Simulation summary

carbon dangling bond (three silicon neighbors) with added oxygen near the interface between SiO₂ and the polar faces of 4H-SiC, 0.9 Å deep in 4H-SiC, interface 2, C-face (0001̄) 4H-SiC/SiO₂
functional: r2SCAN meta-GGA
remark: one site in one model; a lower structure may be missing; the passivant also bonds to other atoms; the same calculation in HSE06 missed its lab check
(0/-1) charge transition level above the VBM of 4H-SiC: 1.54 eV